TiAs (P6_3/mmc), (0001) biaxial strain, ε = -2% by PET-OMat-S (machine-learned potential) -> ΔE vs. the undeformed cell 7.124 meV/atom, mean biaxial stress (tension positive) -3.258 GPa
ordered Mg0.2Zn0.8S (R3m), (0001) biaxial strain, ε = +1% by PET-OMAD-S+D3(BJ) (machine-learned potential) -> ΔE vs. the undeformed cell 1.725 meV/atom, mean biaxial stress (tension positive) 1.421 GPa
ordered In0.25Ga0.375Al0.375N (Pm), (001) biaxial strain, ε = -1% by PET-OMat-S (machine-learned potential) -> ΔE vs. the undeformed cell 2.715 meV/atom, mean biaxial stress (tension positive) -3.585 GPa
NaTiNBr (R3m), (0001) biaxial strain, ε = +1.5% by MACE-MPA-0 (machine-learned potential) -> ΔE vs. the undeformed cell 3.966 meV/atom, mean biaxial stress (tension positive) 2.486 GPa
Fe2CoNi (Pmma), ε_biax = +3% in the (010) plane, all other strains zero by SevenNet-l3i5 (machine-learned potential) -> ΔE vs. the undeformed cell 31.83 meV/atom, mean biaxial stress (tension positive) 14.49 GPa
Ga2CS (R3m), uniaxially strained by +2% along [0001] by r²SCAN+D3(BJ) -> ΔE vs. the undeformed cell 2.674 meV/atom, uniaxial stress (tension positive) 2.611 GPa
monoclinic Na3ScF6, (001) biaxial strain, ε = +1% by DFT (PBEsol) -> ΔE vs. the undeformed cell 0.422 meV/atom, mean biaxial stress (tension positive) 0.914 GPa
Si3GeSn2 (I-4m2), under +6.75% shear between [001] and [110] by MACE-MPA-0 (machine-learned potential) -> ΔE vs. the undeformed cell 12.57 meV/atom, stress in shear 2.329 GPa